Simulation summary

the reaction CCHCO* → CCHC* + O* on Ir(100)
functional: optB88-vdW//rev-vdW-DF2
remark: not checked against measurements
ΔEr (each adsorbed species calculated separately): 0.69 eV

Si(100)(2×1) with two F atoms per dimer (one on each Si), etch step (*Si)2SnF2 → the surface without it + SnF2(g) (SnF2 leaving; once the site has reacted with 1 F2; Sn in place of the reacting Si atom), A_cell = 1.18 nm²
functional: HSE06-D3(BJ)//r2SCAN+rVV10 with a ωB97M-V cluster correction
remark: not checked against measurements; the product is barely a minimum
ΔEr with products still adsorbed: 1.35 eV

dried amorphous SiO2, with strained, exposed Si and 1.4 free OH per nm², reaction O-H* + InMe3 → O-InMe2* + CH4 (first ligand exchange), 1.45 nm² cell
functional: HSE06-D3(BJ)//r2SCAN+rVV10 with a ωB97M-V cluster correction
remark: not checked against measurements; one patch of a glass that a learned potential made
E_rxn (non-interacting reactants to non-interacting products): -1.72 eV
net energy change for adsorption plus surface reaction, starting from separated reactants and excluding product desorption: -1.87 eV
desorption energy of the gas-phase product: 0.15 eV

the reaction Ru(PF3)2* → Ru(PF3)* + PF3* on Ru/Si-terminated CsCl-type RuSi(110) precovered with 14.4 Si per nm², 0.97 nm² cell
functional: RPBE//rev-vdW-DF2
remark: this method puts whole depositions too far uphill; the surface itself rearranges; the layer rearranges into a higher form than its reference, and a lower one may exist; an adsorbed state may be short-lived
ΔEr (each adsorbed species calculated separately): 0.18 eV

hydroxylated rutile SnO2(110), with 4.7 terminal OH and 4.7 bridging OH per nm², reaction O-ZnCl* + H2O → O-Zn(OH)* + HCl (co-reactant's ligand exchange; following O-H* + ZnCl2 → O-ZnCl* + HCl; the grafted Zn is bonded to one O and one OH of the surface), 1.29 nm² cell
functional: r2SCAN+rVV10
remark: not checked against measurements; other bonds change too; sensitive to the slab's thickness
reaction energy with both reactants and products at infinite separation: 0.78 eV

the reaction CH3OH* + F* → CH3O* + HF* on Mo(321) precovered with 10.8 F per nm², 1.11 nm² cell
functional: r2SCAN+rVV10//rev-vdW-DF2
remark: not checked against measurements
ΔEr (each adsorbed species calculated separately): -0.13 eV

reaction NiCp(NO)* → Ni(Cp)* + NO* on Al-terminated Ni2Al3(10-11)
functional: RPBE//rev-vdW-DF2
remark: this method puts whole depositions too far uphill
ΔEr (each adsorbed species calculated separately): -2.24 eV

reaction HfI4* + Si* → HfI3* + SiI* on Si-terminated HfSi(210) (axes b < c < a)
functional: optB88-vdW//rev-vdW-DF2
remark: this method puts whole depositions too far uphill
ΔEr (each adsorbed species calculated separately): 0.38 eV

cyclo[CH2CH2CH2CHCH]* → cyclo[CH2CH2CHCHCH]* + H* on Rh(100)
functional: RPBE//rev-vdW-DF2
remark: not checked against measurements
ΔEr (each adsorbed species calculated separately): -0.17 eV

reaction Ni(tmeda)Cl2* → Ni(tmeda)Cl* + Cl* on Ni/Si-terminated NiSi(010) (axes b < a < c), tmeda: tetramethylethylenediamine
functional: RPBE//rev-vdW-DF2
remark: this method puts whole depositions too far uphill; may be bound too weakly, as this method favours another spin; may include a sideways shift of the top layer, which this method favours
ΔEr (each adsorbed species calculated separately): -0.67 eV

the reaction WOCl4* + Si* → WOCl3* + SiCl* on Si-terminated tetragonal WSi2(112) precovered with 12.1 O per nm², 1.24 nm² cell
functional: r2SCAN+rVV10//rev-vdW-DF2
remark: this method puts whole depositions too far uphill; the surface itself rearranges; it may split as it lands; the layer rearranges into a higher form than its reference, and a lower one may exist; an adsorbed state may be short-lived; may include a further rebuilding of the surface
ΔEr (each adsorbed species calculated separately): 0.53 eV

Ta(CH3)(NH3)Cl2* dissociation to Ta(CH3)(NH2)Cl2* + H* over ε-TaN(10-11) with N termination
functional: r2SCAN+rVV10//rev-vdW-DF2
remark: this method puts whole depositions too far uphill
ΔEr (each adsorbed species calculated separately): -1.34 eV

GeSe2 (amorphous), reaction Ge-Se + HCl → Ge-Cl + H-Se of one molecule with one Ge-Se bond, a single 2.4 Å bond, picked for its low product energy, between the attacked Ge (bound to 4 Se) and the leaving Se (bound to 2 Ge, bond angle 79°)
functional: r2SCAN on r2SCAN+rVV10 geometries
remark: the same calculation in r2SCAN+rVV10 missed its lab check on reaction energies; a learned potential made the glass
energy of the product minus that of the free molecule plus the empty glass: -0.09 eV

reaction Zr(CH3O)* + H* → Zr* + CH3OH* on Al-terminated D023-ZrAl3(110)
functional: rev-vdW-DF2
remark: this method puts whole depositions too far uphill
ΔEr (each adsorbed species calculated separately): 1.79 eV

AlH(CH3)2* + RuCl4* → AlH(CH3)2Cl* + RuCl3* on RuAl(110) (Al/Ru termination)
functional: RPBE//rev-vdW-DF2
remark: this method puts whole depositions too far uphill
ΔEr (each adsorbed species calculated separately): 1.02 eV

otherwise clean Ge(001)-2×1, reaction SiH2Cl* → SiHCl* + H* (decomposition of an adsorbed fragment; the group's H moves to a surface Ge atom that is three or more bonds from its site, and its Si atom bonds to a surface Ge atom that is two bonds from its site) at the two atoms of one dimer (Ge-SiH2Cl and Ge-Cl), 2.56 nm² cell
functional: RPBE//r2SCAN+rVV10
remark: not checked against measurements; a state with two lone dangling bonds may have a lower, spin-polarized form; other bonds change too; the reference surface relaxed to a lower form
reaction energy, E(products) − E(reactants): 0.64 eV

SiFI3* → SiFI2* + I* on Co/Si-terminated CoSi2(110)
functional: RPBE//rev-vdW-DF2
remark: not checked against measurements
ΔEr (each adsorbed species calculated separately): -1.30 eV

reaction Si(CH3)(N(C(CH3)(NCH3))(CH3))* → Me-amd* + SiCH3* on Co(0001), Me-amd: N,N'-dimethylacetamidinate
functional: RPBE//rev-vdW-DF2
remark: not checked against measurements
ΔEr (each adsorbed species calculated separately): -0.19 eV

α-AlF3(01-12) with one added AlF3 unit, ligand transfer F* + Ga(NMe2)3 → NMe2* + GaF(NMe2)2, which hands NMe2 to the added Al atom (originally bonded to 5 F), 1.92 nm² cell
functional: HSE06-D3(BJ)//r2SCAN+rVV10
remark: not checked against measurements; the product has a lower form
energy of the separated products relative to the separated reactants: 0.62 eV
product desorption energy: 2.77 eV

reaction HI* → H* + I* on Ru(0001) precovered with 1.9 (Cp) per nm², slab cell with a surface area of 1.59 nm²
functional: rev-vdW-DF2
remark: not checked against measurements
ΔEr (each adsorbed species calculated separately): -2.28 eV

decomposition of adsorbed MoP(PF3) to adsorbed MoP and PF3 over the Mo/N-terminated (001) surface of β-Mo2N
functional: rev-vdW-DF2
remark: this method puts whole depositions too far uphill
ΔEr (each adsorbed species calculated separately): 0.35 eV

surface reaction CH3CHCH3* → CH3CHCH2* + H* over θ-CuAl2(101) (Al/Cu termination)
functional: RPBE//rev-vdW-DF2
remark: not checked against measurements
ΔEr (each adsorbed species calculated separately): 0.80 eV

H2* + F* → HF* + H* on the silicon-terminated (110) surface of Mo5Si3
functional: rev-vdW-DF2
remark: not checked against measurements
ΔEr (each adsorbed species calculated separately): 0.47 eV

hydroxylated monoclinic HfO2(001), with 7.6 bridging OH per nm², reaction O-H* + O-AlMe2* → (O)2AlMe* + CH4 (later ligand exchange; following O-H* + AlMe3 → O-AlMe2* + CH4; the grafted Al is bonded to two O and one OH of the surface), A_cell = 1.06 nm²
functional: r2SCAN+rVV10
remark: not checked against measurements; other bonds change too
ΔE_rxn (to separated products): -0.85 eV
energy change to the adsorbed products, before desorption: -1.12 eV
desorption energy of the gas-phase product: 0.27 eV

fluorine-terminated bixbyite-type In2O3(111) with a F surface density of 3.4 nm⁻², ligand transfer F* + GaCl3 → Cl* + GaFCl2, which hands Cl to a top In atom (originally bonded to 3 O and 3 F), 1.78 nm² slab cell
functional: ωB97M-V//r2SCAN+rVV10
remark: not checked against measurements
energy of the separated products relative to the separated reactants: -0.06 eV
energy change from the separated reactants to the products as adsorbed, desorption not included: -2.37 eV
product desorption energy: 2.31 eV

the reaction CH3OH* → CH3* + OH* on Si/Ti-terminated Ti5Si3(0001)
functional: optB88-vdW//rev-vdW-DF2
remark: not checked against measurements; the program warned about an electronic state
ΔEr (each adsorbed species calculated separately): -3.18 eV

bare Si0.5Ge0.5(100) in the p(2×2) buckled-dimer reconstruction, etch step (*Ge)2(*SiF)GeF → the surface without it + GeF2(g) (GeF2 leaving, with its neighbour's F; once the site has reacted with 1 F2), A_cell = 1.22 nm²
functional: r2SCAN+rVV10
remark: not checked against measurements; one random arrangement of the alloy; other bonds change too
reaction energy (to the separated products, at the best site found): 4.57 eV

*CH3C(C)NH2 → *CH3C(C)NH + *H over Pt(111)
functional: RPBE//rev-vdW-DF2
remark: not checked against measurements
ΔEr (each adsorbed species calculated separately): 0.70 eV

the reaction Ti(N(CH3)2)3Cp(NH)* → Ti(HN(CH3)2)(N(CH3)2)2CpN* on N/Ti-terminated TiN(100)
functional: rev-vdW-DF2
remark: this method puts whole depositions too far uphill
ΔEr (each adsorbed species calculated separately): 0.09 eV

surface reaction CHOH_ads → CH_ads + OH_ads on NiAl(100), Al termination
functional: RPBE//rev-vdW-DF2
remark: not checked against measurements
ΔEr (each adsorbed species calculated separately): -2.13 eV

reaction Sc(CH3NCH2)(N(CH3)2)* → Sc(N(CH3)2)* + CH3NCH2* on Sc/Si-terminated ScSi(010) (axes c < a < b)
functional: r2SCAN+rVV10//rev-vdW-DF2
remark: this method puts whole depositions too far uphill
ΔEr (each adsorbed species calculated separately): 1.78 eV

CaMgSi2O6 (amorphous), reaction Ca-O + HF → Ca-F + H-O of one molecule with one Ca-O bond, lowest obtained in a survey of bonds of the same type
functional: r2SCAN on r2SCAN+rVV10 geometries
remark: the same calculation in r2SCAN+rVV10 missed its lab check on reaction energies; a learned potential made the glass; the search is unsure in glasses with a metal
energy of the product minus that of the free molecule plus the empty glass: -1.71 eV